1. IrPtGeSi (P2$_1$/m), (010) surface, t$_{film}$ = 5.4 Å: LDA density of states within about 0.2 eV of the Fermi energy 0.483 states/eV per atom
2. LiAg2 (P-3m1), (0001) surface, 6.9 Å film: PBEsol density of states within about 0.2 eV of the Fermi energy 0.306 states/eV per atom
3. InSn2 (P21), (100) surface, 8.9 Å film: PBE density of states within about 0.2 eV of the Fermi energy 0.410 states/eV per atom
4. aluminum: WC density of states within about 0.2 eV of the Fermi energy 0.390 states/eV per atom, average band velocity magnitude at E$_F$ 14.98 10⁵ m/s
5. β-tin (I4$_1$/amd), (110) surface, t$_{film}$ = 6.2 Å: PBEsol (remark: doubtful) density of states within about 0.2 eV of the Fermi energy 0.947 states/eV per atom
6. hcp elemental silver (P6$_3$/mmc), (10-10) surface, t$_{film}$ = 14.9 Å: r2SCAN (remark: doubtful) density of states within about 0.2 eV of the Fermi energy 0.253 states/eV per atom
7. CsMn$_2$P$_2$ (I4/mmm), (101) surface, t$_{film}$ = 3.6 Å: PBEsol (remark: doubtful) density of states within about 0.2 eV of the Fermi energy 0.356 states/eV per atom, spin polarization P close to the Fermi level -42.46 %
8. NiAs-type CrSb (P63/mmc), (11-20) surface, 5.9 Å film: PBE density of states within about 0.2 eV of the Fermi energy 0.540 states/eV per atom, spin polarization P close to the Fermi level 40.24 %, largest single-site spin moment (m$_{max}$) 3.884 μB
9. SrCu$_2$O$_3$ (Pmmn), (100) surface, t$_{film}$ = 8.0 Å: PBEsol density of states within about 0.2 eV of the Fermi energy 0.737 states/eV per atom
10. TiW (Cmmm), (100) surface, t$_{film}$ = 7.9 Å: r2SCAN density of states within about 0.2 eV of the Fermi energy 1.200 states/eV per atom
11. CoNiGeSi (P2$_1$/m): r2SCAN density of states within about 0.2 eV of the Fermi energy 0.336 states/eV per atom
12. CaBGeP (P4/nmm): MS2 density of states within about 0.2 eV of the Fermi energy 0.255 states/eV per atom
13. vanadium phosphide, (10-10)-oriented film, thickness ≈ 8 Å, Se substituted for the outermost P: PBEsol density of states within about 0.2 eV of the Fermi energy 1.015 states/eV per atom, spin polarization P close to the Fermi level -1.93 %, largest single-site spin moment (m$_{max}$) 0.212 μB
14. TiHfCN (R3m), (11-20) surface, t$_{film}$ = 9.4 Å: PBEsol density of states within about 0.2 eV of the Fermi energy 0.394 states/eV per atom
15. ZnAl$_3$C$_3$ (R3m), (11-20) surface, t$_{film}$ = 5.1 Å: PBEsol density of states within about 0.2 eV of the Fermi energy 0.168 states/eV per atom
16. cadmium(II) oxide, (001)-oriented film, thickness ≈ 12 Å, Zn substituted for the outermost Cd: PBEsol (remark: doubtful) density of states within about 0.2 eV of the Fermi energy 0.054 states/eV per atom
17. NaBi, (110)-oriented film, approximately 12 Å thick, {100} in cubic notation, with cadmium replacing the outermost sodium: PBEsol (remark: doubtful) density of states within about 0.2 eV of the Fermi energy 0.350 states/eV per atom
18. CuAuSn, (001) film, about 13 Å thick, with Sb for the outermost Sn: WC (remark: doubtful) density of states within about 0.2 eV of the Fermi energy 0.502 states/eV per atom
19. FeB4 (Pnnm), (010) surface, 10.6 Å film: LDA (remark: doubtful) density of states within about 0.2 eV of the Fermi energy 0.267 states/eV per atom
20. AlB2-type vanadium diboride (P6/mmm): PBE density of states within about 0.2 eV of the Fermi energy 0.412 states/eV per atom, average band velocity magnitude at E$_F$ 4.815 10⁵ m/s
21. RuNiSi$_4$ (P4/mmm): PBE density of states within about 0.2 eV of the Fermi energy 0.355 states/eV per atom
22. CdGeSe$_3$ (R3m): rVV10 density of states within about 0.2 eV of the Fermi energy 0.652 states/eV per atom
23. nickel monoaluminide, (11-20)-oriented film, ~8 Å thick ({110} of the parent cubic lattice): PBE density of states within about 0.2 eV of the Fermi energy 0.590 states/eV per atom
24. orthorhombic dinickel silicide, (010) surface, t$_{film}$ = 3.7 Å: PBEsol density of states within about 0.2 eV of the Fermi energy 0.980 states/eV per atom
25. ordered CuTe$_{0.5}$Se$_{0.5}$ (P-6m2), (11-20) surface, t$_{film}$ = 10.1 Å: PBE density of states within about 0.2 eV of the Fermi energy 0.606 states/eV per atom
26. SnSi$_2$CGe$_2$ (Imm2), (010) surface, t$_{film}$ = 7.7 Å: vdW-DF-cx density of states within about 0.2 eV of the Fermi energy 0.402 states/eV per atom
27. rhodium metal, (0001)-oriented film, thickness ≈ 11 Å, Pd substituted for the outermost Rh: PBE density of states within about 0.2 eV of the Fermi energy 1.937 states/eV per atom
28. L12 NiAu$_3$, (111) surface, t$_{film}$ = 4.6 Å: PBEsol (remark: doubtful) density of states within about 0.2 eV of the Fermi energy 1.008 states/eV per atom
29. rutile vanadium dioxide (P4$_2$/mnm), (001) surface, t$_{film}$ = 4.3 Å: LDA density of states within about 0.2 eV of the Fermi energy 0.412 states/eV per atom, spin polarization P close to the Fermi level 96.86 %, largest single-site spin moment (m$_{max}$) 0.891 μB
30. Na6ZnSn2 (C2/m), (010) surface, 8.1 Å film: r2SCAN density of states within about 0.2 eV of the Fermi energy 0.361 states/eV per atom
31. MoSiC$_2$ (P3m1), (11-20) surface, t$_{film}$ = 9.4 Å: PBE density of states within about 0.2 eV of the Fermi energy 0.397 states/eV per atom
32. tantalum digermanide (Fddd), (001) surface, t$_{film}$ = 4.4 Å: PBEsol density of states within about 0.2 eV of the Fermi energy 0.568 states/eV per atom